Formula, Space group, Method, Shear modulus [GPa], Elastic modulus [GPa], measured
SnSb₂Te₄, R3̄m, r2SCAN+rVV10, 23, 55, -
Ni₃P₂O₈, R3̄m, r2SCAN+U, 87, 225, -
GaMn₄KSe₂, P4/mmm, r2SCAN meta-GGA, 18, 46, -
FeAs₂F₁₃, Pnma, r2SCAN+U+rVV10, 7, 19, -
AlFe₃Ti₂, R3̄m, DFT (PBEsol), 94, 241, -
NiAs₂O₆, P3̄1m, r2SCAN+U, 96.3, 244, -
Cu₄SiO₆, C222, r2SCAN+U, 33, 92, -
Ga₃Y₂, Immm, r2SCAN meta-GGA, 48, 118, -
CaCu5-type YFe5, P6/mmm, r2SCAN meta-GGA, 60, 155, -
Li5Ca3GeN5, P1, r2SCAN meta-GGA, 36, 93, -
Cu₄O₆SeF₂, C2, r2SCAN+U, 27, 69, -
GeS₂, Cmcm, r2SCAN meta-GGA, 35, 86, "GeS2 (amorphous): shear modulus 6.06 GPa (glass, listed for glass transition range), Young's modulus 20 GPa"
Al₂La, P4₂/mmc, r2SCAN meta-GGA, 44, 107, -
CdI2-type HfTe₂, -, r2SCAN+rVV10, 21, 50, -
Mg5Sn3Ge2P10, Pna21, r2SCAN meta-GGA, 31, 80, -
Fe₄MnN₅, I4̄m2, DFT (PBEsol), 62, 174, -